Q: What does RPBE give for the fcc Ir(111)/Si (12.1 atoms/nm²)/fcc Ir(111) interface (bottom to top, close-packed rows parallel, leads twinned) (remark: the same calculation in r2SCAN missed its lab check; an idealized interface)?
A: The work of separation (at the weakest cut) is 2.98 J/m².

Task: estimate the HSE06 result for a tin dopant on an arsenic site (Sn$_{As}$) in CuAu-ordered GaAlAs$_2$ (ordered alloy, elemental reference states for all atomic chemical potentials) (remark: a lower state may be missing; not checked against measurements).
Answer: formation energy with Fermi level in mid gap 2.16 eV, most stable charge with Fermi level in mid gap -1 e, formation energy with Fermi level at valence band top (charge 0) 2.57 eV and formation energy with Fermi level at valence band top (charge -1) 3.08 eV